First-principles data

Crystal; System; Theory; Remark; Result
amorphous SiO2 with 4.1 OH per nm²; "band of the bend of OH bonded to Si (mixed with the Si-O stretch of OH bonded to Si; motion of the slab's own bonds; the lower in wavenumber of 2 such; one mode per cell) at the reacting site before the step O-H* + SiPh(OMe)3 → O-SiPh(OMe)2* + MeOH, 1.5 nm² cell"; PBEsol; "not checked against measurements; one small patch, and a learned potential made the glass; less sure, as it couples to atoms that were held; rough, from few k-points"; per-cell infrared absorption intensity summed over x and y in the surface plane 380 km/mol
bare Si(100), with buckled dimers (p(2×2)); "band of the wag of CH2 bonded to C and N (mixed with the umbrella of CH3 bonded to C; 3 modes per cell) at the reacting site after the step Hf(NEtMe)4 → Hf(NEtMe)3* + NEtMe*, 1.2 nm² cell"; PBEsol; "not checked against measurements; the product may have lower forms"; surface-normal component of the infrared intensity per cell 9.1 km/mol